First-principles data

Crystal & Space group & System & Method & Remark & Surface energy γ [J/m²] \\
\hline
CuNiSb2 (10-10) surface & P-3m1, #164 & 14.0 Å slab & PET-MAD-S 1.6 (machine-learned potential) & - & 0.8 \\
Cu3Sr (11-20) surface & R-3m, #166 & 8.3 Å slab & hybrid DFT (HSE06) & doubtful: it includes the strain energy of another functional's geometry & 0.9 \\
ZrMgSb2 (10-10) surface & P-3m1, #164 & 14.1 Å slab & optB86b-vdW & doubtful: it includes the strain energy of another functional's geometry & 1.0 \\
Cu3ScY2 (101) surface & P4/mmm, #123 & 12.7 Å slab & MACE-MPA-0 (machine-learned potential) & - & 1.3 \\